First-principles data

In-Ga-O in the amorphous phase (In:Ga at. ratio 1:1), In atom (bonded to 6 O; 3.59 Å from the defect) at an O vacancy with one H 3.2 Å away (charge -1; as H on metal; the missing O was bonded to 1 In and 2 Ga; the metals nearest to the vacant site are In at 1.7 Å, Ga at 1.7 Å, Ga at 2.2 Å, Ga at 2.6 Å and Ga at 3.5 Å) by HSE06 on r2SCAN geometries (remark: such values missed their lab check, which had only other elements; a learned potential made the glass; metals trap two of the electrons, and in HSE06 such forms are almost never as stable as charge +1; includes a lasting rearrangement of the glass) -> C_Q (e²qQ/h) of ¹¹⁵In -261 MHz
bimolecular gas-phase insertion step SiHCl + MoO2Br2 → MoO2(SiHBrCl)Br by r2SCAN-D4//ωB97X-D3(BJ) (remark: the same calculation in ωB97M-V missed its lab check on activation energies) -> enthalpy of the singlet transition state for step 2 of 2 relative to the separated reactants at 298 K -157.9 kJ/mol
α-Ga2O3 (R-3c) doped with In on 6.25% of the Ga sites (2.6×10²¹ cm⁻³), periodic neutral impurities, r2SCAN lattice of the undoped host, spin-orbit coupling neglected by HSE06 on r2SCAN geometries (remark: this method missed its lab check) -> calculated bandgap shift upon doping, measured between the host-like band edges 0.021 eV
one Br atom on free-standing graphene with a six-carbon vacancy (one hexagon) functionalized with 6 H atoms, one per rim carbon, saddle-point configuration for penetration by RPBE-D3(0) on r2SCAN+rVV10 geometries (remark: the spin state depends on the k-mesh) -> total spin moment Ms 0.80 μB
polar orthorhombic (Pca21) ZrO2 with Ca on 6.25% of the cation sites and compensating vacancies on 3.12% of the O sites, (001) film at +2% biaxial strain, one quasi-random Zr30Ca2O62 cell by r2SCAN+rVV10 (remark: the polar phase is strongly distorted) -> ρ 5.634 g cm⁻³, effective polar-mode frequency 194 cm^-1
Ga-Zn-O in the amorphous phase (Ga:Zn at. ratio 2:1), O atom (of a hydroxyl; neighbours Ga at 1.88 Å (which has 4 O), Ga at 1.88 Å (4 O); H at 1.015 Å; 1.01 Å from the defect) at interstitial H (charge +1; as a hydroxyl; nearest metals Ga at 2.4 Å, Ga at 2.6 Å, Zn at 2.6 Å, Ga at 2.6 Å and Zn at 3.2 Å) by HSE06 on r2SCAN geometries (remark: such values missed their lab check; a learned potential made the glass) -> ¹⁷O NMR quadrupolar coupling parameter C_Q 6.90 MHz, asymmetry ηQ of the quadrupole coupling tensor 0.34
α-In2Se3-type monolayer of In2S2Se (S-In-Se-In-S from the bottom), initialized polar with the tetrahedrally coordinated metal underneath the octahedrally coordinated one, then relaxed by r2SCAN+rVV10 (remark: not checked against measurements; another form is lower than the polar one) -> valence band maximum at 0.25 of the way from Γ to M relative to the upper vacuum level -6.977 eV, conduction band minimum at Γ relative to the top vacuum level -5.812 eV
fluorinated monoclinic HfO2(-111), with 18.3 F per nm², recoil ejection of HfF from the surface, kick along the outward normal to the group HfF as a whole, which has 4 Hf-O and 4 Hf-F bonds to the surface and whose Hf lies 2.02 Å below the highest atom, 1.31 nm² cell at 0 K, one trajectory after a recoil of 12.42 eV, the departing fragment being the kicked atoms with any ligands that hung on them, less any that have broken away by r2SCAN molecular dynamics (remark: may be off, as the trajectory didn't conserve energy well) -> magnetic moment within the departing fragment's atomic spheres at 139.06 fs 0.00 μB, magnetic moment within the departing fragment's atomic spheres at 168.37 fs 0.00 μB, magnetic moment within the departing fragment's atomic spheres at 198.37 fs 0.00 μB, magnetic moment within the departing fragment's atomic spheres at 225.37 fs 0.00 μB, magnetic moment within the departing fragment's atomic spheres at 258.37 fs 0.00 μB, magnetic moment within the departing fragment's atomic spheres at 292.86 fs 0.00 μB
gas-phase dissociative electron attachment e⁻ + TaO(OH)(OtBu)2 → TaO(OtBu)2⁻ + OH by ωB97M-V//ωB97X-D3(BJ) (remark: not checked against measurements) -> thermodynamic threshold energy at 0 K 4.46 eV
β-Si3N4(0001) with NH2 and NH coverages of 6.0 and 6.0 nm⁻², etch step (*N)2(*NH)Zr(NH2) + HF(g) + H2O(g) → (*N)2(*NH)ZrF + H2O(g) + NH3(g) (HF replacing NH2, with H2O as the proton's relay; Zr in place of the reacting Si atom; the site also has a dative bond to *NH), 1.50 nm² slab model by RPBE//r2SCAN+rVV10 (remark: r2SCAN+rVV10 missed its lab check on barriers; a barrierless path may exist; a higher saddle may lie on the way; the saddle covers only a later part of the step; the saddle may be that of another motion) -> ETS − E_intermediate 0.10 eV, transition-state energy relative to the separated reactants -1.60 eV, overall reaction barrier, taken as the greatest climb from any state to a later one on the energy profile including desorption 0.39 eV
a single Si adatom on Al(100) by transition-state theory on PBEsol with r2SCAN+rVV10's prefactor (remark: the same calculation in r2SCAN+rVV10 missed its lab check on barriers) -> per-path rate constant for hopping in the lowest-barrier direction at 25 °C 0.0017 s⁻¹, per-path rate constant for hopping in the lowest-barrier direction at 100 °C 2.1 s⁻¹, per-path rate constant for hopping in the lowest-barrier direction at 250 °C 7600 s⁻¹, per-path rate constant for hopping in the lowest-barrier direction at 400 °C 700000 s⁻¹
rutile GeO2 in P42/mnm, Os on Ge's site, charge 0, spin 1, about D2h symmetry, nucleus: Ge with 6 O at 1.86 to 1.91 Å, 3.46 Å from the atom with the most spin, mean of 4 alike by HSE06 (remark: the isotropic part lacks core polarization) -> ⁷³Ge A-tensor principal component with the smallest absolute value -3.04 MHz, ⁷³Ge principal hyperfine coupling constant of intermediate magnitude -3.05 MHz, ⁷³Ge A-tensor eigenvalue of largest magnitude -3.68 MHz
sapphire (Al2O3), Ca on the Al site adjacent to the Cu interstitial, charge +2, spin 1, about C1 symmetry, nucleus: Cu with 6 O at 1.87 to 1.92 Å and 1 Al at 2.27 Å, part of the defect and with the most spin by r2SCAN on HSE06 geometries (remark: not checked against measurements) -> CQ(⁶³Cu) 12.4 MHz
lone Fe adatom at a step of Ir(100) whose edge runs along a close-packed row by transition-state theory on r2SCAN+rVV10 (remark: this method missed its lab check on barriers) -> edge-diffusion jump rate per path along the base of the step at 25 °C 0.57 s⁻¹, edge-diffusion jump rate per path along the base of the step at 100 °C 240 s⁻¹, edge-diffusion jump rate per path along the base of the step at 250 °C 240000 s⁻¹, edge-diffusion jump rate per path along the base of the step at 400 °C 1.1e+07 s⁻¹
HfZrO4 in Cmmm, Pd on Zr's site by G₀W₀@r2SCAN + r2SCAN relaxation energies (remark: less sure for a partly filled d or f shell; a charge may not be stable; the host's gap may be too narrow; not converged with the cell's size; not checked against measurements) -> E(0/1−) - E_VBM 2.48 eV, E(3−/4−) - E_VBM 4.42 eV
3C-SiC, Se on the Si site adjacent to a Si vacancy defect, in the lowest-lying minimum on its diffusion path by r²SCAN (remark: not checked against measurements) -> V_rel (q = +1, EF = VBM) -5.1 Å^3, relaxation volume (charge state +1, electron reservoir at the CBM) -5.5 Å^3
Si3N4/GaN system (polar GaN orientations), Si dangling bond (backed by three N) (charge +1; 0.6 Å into the amorphous Si3N4 from the interface at the N face (000-1) of GaN; nearest its centre are Si at 0.0 Å, N at 1.7 Å and N at 1.8 Å) in a stack by PBEsol on HSE06 geometries (remark: atoms' shifts narrowly missed their lab check; one small model of the interface) -> initial-state Si 2p XPS shift produced by the defect at a single atomic site 0.0 Å from its center 1.10 eV, initial-state N 1s XPS shift produced by the defect at a single atomic site 1.7 Å from its center 0.25 eV, defect-induced N 1s BE shift without final-state effects (one atom 1.8 Å from the defect center, lower signed value of the 2 site types there) 0.34 eV, initial-state contribution to the defect-induced N 1s binding-energy shift ΔEB of an individual atom 1.8 Å from the defect center (algebraically higher of 2 distinct shifts at that distance) 0.57 eV, initial-state N 1s XPS shift produced by the defect at a single atomic site 1.9 Å from its center 1.78 eV, initial-state Ga 2p XPS shift produced by the defect at a single atomic site 2.5 Å from its center 0.95 eV
reaction HfCp(NH)Cl* → HfCp(NH)* + Cl* on Hf/N-terminated HfN(100) by r2SCAN+rVV10//rev-vdW-DF2 (remark: the same calculation in rev-vdW-DF2 missed its lab check) -> ETS − EIS, with the adsorbed reactant as initial state 0.67 eV
AlN, S on the N site adjacent to Zr on the Al site, charge +1, spin 1/2, about Cs symmetry, nucleus: Al with 3 N at 1.85 to 1.86 Å and 1 S at 2.20 Å, 3.83 Å from the atom with the most spin by PBEsol on HSE06 geometries (remark: the isotropic part lacks core polarization) -> ²⁷Al isotropic hyperfine coupling constant 35.7 MHz, b(²⁷Al) = (A∥ − A_iso)/2 2.86 MHz
sublimation 1/3 Ga3(CH2SiMe3)6(N3)3(s) → GaC8H22N3Si2(g) (CH2SiMe3 has SMILES C[Si](C)(C)[CH2-]), crystalline molecular solid, P-1 symmetry, primitive-cell Z = 2 by rev-vdW-DF2 (remark: this method missed its lab check on differences between like compounds; this functional's sublimation energies depend on the pseudopotentials) -> magnitude of the static lattice energy (vibrations neglected) 147.6 kJ/mol, estimated sublimation enthalpy ΔH_sub at 298 K (static ΔE_sub − 2RT) 142.6 kJ/mol
reaction ZrF4* + H* → ZrF3* + HF* on Al-terminated D023-ZrAl3(110) by RPBE//rev-vdW-DF2 (remark: a lower minimum lies just before the saddle) -> ΔE‡ from the separately adsorbed reactants 2.85 eV
In-Ga-O in the amorphous phase (In:Ga at. ratio 2:1), O atom (neighbours Ga at 1.88 Å (which has 4 O), In at 2.18 Å (5 O), In at 2.19 Å (6 O), In at 2.22 Å (5 O); 3.11 Å from the defect) at interstitial H (charge -1; as H on metal; nearest metals In at 1.9 Å, In at 2.3 Å, Ga at 3.0 Å, Ga at 3.1 Å and In at 3.2 Å) by r2SCAN ΔSCF (remark: not checked against measurements; a learned potential made the glass; usually not the lowest form at this charge; without the cell's charged background, about 0.2 eV higher per unit of positive charge) -> O 1s binding energy relative to the average for oxygen in the defect-free film 0.48 eV
BAs (F-43m) at 6.25% O occupancy of the As site (2.3×10²¹ O atoms per cm³), periodic neutral dopants on C2v sites, pristine r2SCAN cell, no SOC by r²SCAN (remark: not checked against measurements; the valence band edge is ill-defined) -> calculated minority-spin in-gap impurity band centroid above the valence band edge 1.12 eV, calculated offset from the valence band maximum to the lower edge of the minority-spin in-gap dopant band 0.77 eV, calculated E_top − E_VBM of the minority-spin in-gap impurity band 1.36 eV, degree of filling of the minority-spin dopant band in the forbidden gap 0.0 %, degree of localisation on O of the minority-spin impurity band in the gap 5 %, fraction of the minority-spin in-gap impurity band localized on the nearest neighbors of O 43 %
(-111) HfF4 surface, reaction Hf* + 4 F* + 4 CH4(g) → Hf vacancy + Hf(CH3)4(g) + 4 HF(g) at a top Hf atom (originally bonded to 6 F), A = 1.78 nm² per surface cell by rev-vdW-DF2//r2SCAN+rVV10 (remark: r2SCAN+rVV10 missed its lab check on which materials etch) -> ΔE_overall per atom removed 11.97 eV
(V_N + H) near the interface of GaN(0001) with overlying HfO2, 1.5 Å into the GaN from its (0001) gallium-face interface with HfO2 (interface 1) by TASK (remark: one site in one model; shallow levels aren't counted; the passivant doesn't stay bonded at the defect; includes a wider rearrangement of the stack; its depth differs with its charge) -> stable charge state q at EF = EV (GaN) 4 e, q (EF at GaN CBM) -2 e
Au in #225, Cr diffusion by exchange with a vacancy, Au-site substitutional–vacancy pair, vacancy also on the Au site by RPBE on r2SCAN geometries (remark: not checked against measurements) -> activation energy for migration in three dimensions 0.81 eV, E_saddle,max (solute hops) − E_min (solute–vacancy pair) 0.81 eV, Eb(solute–vacancy), with Eb > 0 for attraction 0.01 eV
the third transition state in the aqueous cleavage of the Si-N bond of Si(NHSiH3)(NH2)2-NHSiH3 (a cluster model of silicon nitride) by water, 3 further explicit waters, in pure water, associative path; at this point: H transfer by ωB97M-V/SMD//B3LYP-D4 -> Wiberg bond index of the Si–N bond to the leaving group 0.70, intrinsic atomic orbital (IAO) charge of the departing nitrogen -1.19 e
amorphous In-Ga-Zn-O (In:Ga:Zn = 10:1:1), O atom (bonded to 2 In and 1 Zn; 3.76 Å from the defect) at an O vacancy (charge 0; the missing O was bonded to 2 In and 1 Ga; nearest metals Ga at 1.5 Å, In at 1.6 Å, In at 2.3 Å, In at 3.2 Å and In at 3.5 Å) by HSE06 on r2SCAN geometries (remark: such values missed their lab check; a learned potential made the glass) -> ¹⁷O NMR quadrupolar coupling parameter C_Q 4.15 MHz
(110) face of In0.5Ga0.5As with no preadsorbed species, etch step ClF3(g) → ClF (near the surface, with no covalent bond to it) + F (on 1 As) + F (on 1 In) (ClF3 breaking its Cl-F bond), 1.46 nm² slab model by HSE06-D3(BJ)//r2SCAN+rVV10 (remark: not checked against measurements; the alloy is an ordered stand-in) -> E_ads of the reactant (negative if bound) -0.16 eV
Si3H8 adsorbate on the NiSi(111) slab with mixed Ni–Si termination and a pre-existing adlayer of 1.7 CH2CHCH2 units per nm², lateral cell area: 1.16 nm² by rev-vdW-DF2 -> q_Bader(ads) -0.06 e, ΔΦ_ads 0.04 eV, ω_max of the adsorbate (harmonic) 2151 cm^-1
Ce-doped α-Ga2O3 (space group R-3c), 1.56% Ce on the Ga sublattice, 6.5×10²⁰ cm⁻³, periodic neutral impurities, r2SCAN lattice of the undoped host, spin-orbit coupling neglected by r²SCAN (remark: not checked against measurements; dopant states pin the Fermi level, so the carrier count is an estimate) -> doping-induced valence band edge shift (aligned at the host cores) -0.018 eV, retained spectral weight at the valence band maximum (VBM) 87 %, projection of the VBM state onto Ce 0.4 %, valence band edge spin splitting (minority minus majority) 0.001 eV, conduction-band shift ΔEc relative to the undoped crystal, aligned at the host cores 0.065 eV, unfolded spectral weight of the conduction band minimum 96 %
vacant As site close to the coherent, pseudomorphic In0.5Al0.5As/In0.5Ga0.5As(001) interface, 5.1 Å deep in In0.5Al0.5As from interface 1, site coordinated by 2 Al and 2 In by r²SCAN (remark: one site in one model; shallow levels aren't counted) -> stable charge state across the In0.5Ga0.5As band gap 1 e